According to HSE06 on r2SCAN geometries, an In atom (bonded to 5 O and 1 H; to 6 O without the defect; 2.40 Å from the defect) at interstitial H (charge -1; as H on metal; nearest metals Ga at 1.7 Å, In at 2.0 Å, In at 2.4 Å, In at 3.2 Å and Ga at 3.4 Å) in InGaZnO4 (amorphous, low density, 4.75 g/cm³) (remark: such values missed their lab check, which had only other elements; a learned potential made the glass; usually not the lowest form at this charge) has a quadrupole coupling C_Q of ¹¹⁵In of 346 MHz.
At the HSE06 on r2SCAN geometries level, an In atom (with a share of the trapped electrons; neighbours O at 2.07, 2.21, 2.21, 2.38 and 2.42 Å; nearest metal Ga at 2.86 Å; 1.81 Å from the defect) at an O vacancy holding one H (charge -1; as H on metal; the missing O was bonded to 4 In; nearest metals Ga at 1.7 Å, In at 1.7 Å, In at 1.8 Å, In at 3.2 Å and Zn at 3.6 Å) in amorphous In-Ga-Zn oxide (In:Ga:Zn = 4:1:1) (remark: such values missed their lab check, which had only other elements; a learned potential made the glass; it may ionize in a larger cell; metals trap two of the electrons, and in HSE06 such forms are almost never as stable as charge +1; the sign means little, as η is near 1) shows a quadrupole coupling C_Q of ¹¹⁵In of -139 MHz and a field-gradient asymmetry η of 0.92.